VSnSe2S2, atomically thin sheet
functional: PBEsol
magnetic moment: 0.1 μB per atom

CrCl3, atomically thin sheet
functional: HSE06
magnetic moment: 0.8 μB per atom

CoAl in R-3m, (11-20) slab, 6.8 Å thick film
functional: PBEsol
magnetic moment: 0.4 μB per atom

VNbO4 in I41md, (110) slab, 7.0 Å thick film
functional: PBEsol
magnetic moment: 0.2 μB per atom

CoFe in R-3m, (10-10) slab, 5.0 Å thick film
functional: PBEsol
magnetic moment: 2.2 μB per atom

Fe2CoMn in P4/mmm
functional: PBEsol
magnetic moment: 1.8 μB per atom

CdMnZnTe3 in Imm2, (010) slab, 8.8 Å thick film
functional: LDA
magnetic moment: 0.8 μB per atom

hexagonal close-packed Ni
functional: LDA
remark: doubtful
magnetic moment: 0.6 μB per atom
measured: Ni (fcc, Fm-3m): saturation moment per atom = 0.604 μB (0 K)

GdScO3 in Pnma, (100) slab, 8.7 Å thick film
functional: PBE
magnetic moment: 1.4 μB per atom

Ta3Co3Ge2Si in P-62m
functional: PBEsol
magnetic moment: 0.1 μB per atom

L10 NiFe, (110) slab, 10.7 Å thick film
functional: PBE
magnetic moment: 1.7 μB per atom

Mn3VFe4Co4Si4 in P-43m
functional: PBE
magnetic moment: 0.9 μB per atom

MnS2 in Pa-3
functional: PBE
magnetic moment: 0.3 μB per atom

Cd2AlCr3S8 in R-3m
functional: WC
magnetic moment: 0.6 μB per atom

PdNi, (100) film, about 13 Å thick ({111} on the underlying cubic axes)
functional: vdW-DF-C09
magnetic moment: 0.5 μB per atom

MnFeB8 in P2/m, (110) surface, 7.5 Å film
functional: r²SCAN
magnetic moment: 0.1 μB per atom

TiNbO4, thin (100)-oriented layer, film thickness ca. 10 Å, Miller indices {110} in the underlying tetragonal lattice, Se substitution at the outermost O positions
functional: RPBE
magnetic moment: 0.1 μB per atom

SmCd in Pm-3m, (110) surface, 5.5 Å film
functional: PBE
magnetic moment: 3.2 μB per atom

CoAg in P-6m2, (11-20) slab, 9.3 Å thick film
functional: WC
remark: doubtful
magnetic moment: 0.9 μB per atom

Co3Pd4 in C2/m, (100) surface, 15.7 Å film
functional: PBEsol
magnetic moment: 1.0 μB per atom

L12 Fe3Ga in Pm-3m, (111) slab, 6.3 Å thick film
functional: r²SCAN
magnetic moment: 2.0 μB per atom

CoRhAgCu in P1
functional: r²SCAN
magnetic moment: 0.7 μB per atom

NiCuO4 in Imma, (110) slab, 4.0 Å thick film
functional: PBE
magnetic moment: 0.2 μB per atom

FeB in Pnma
functional: LDA
magnetic moment: 0.6 μB per atom
measured: saturation moment per atom = 0.56 μB (extrapolated to 0 K)

FeCoTe2 in Imm2, (100) slab, 5.9 Å thick film
functional: PBEsol
magnetic moment: 0.4 μB per atom

Sr2CuWO6 in I4/m
functional: PBE
magnetic moment: 0.1 μB per atom

Mn2SiGe in P21, (100) surface, 9.1 Å film
functional: PBEsol
magnetic moment: 0.8 μB per atom

AgP2VSe6 in C2, atomically thin sheet, 2-layer stack
functional: r2SCAN+D3(BJ)
magnetic moment: 0.2 μB per atom

VTiO4 in Cmmm, (100) slab, 9.8 Å thick film
functional: PBE
magnetic moment: 0.2 μB per atom

MnZnS2, thin (110)-oriented layer, t_film ≈ 7 Å, surface ∥ parent {100}_cubic
functional: PBE
magnetic moment: 1.1 μB per atom

VSnS3Se in P21/m
functional: PBE+D3(BJ)
magnetic moment: 0.1 μB per atom

rhombohedral BiFeO3 in R3c
functional: r²SCAN
remark: not the ground state
magnetic moment: 1.0 μB per atom
measured: BiFeO3 (perovskite): saturation moment per atom = 0.01 μB (in a saturating field, 5 K, weak ferromagnetism of canted antiferromagnet, epitaxial film, SQUID magnetometry)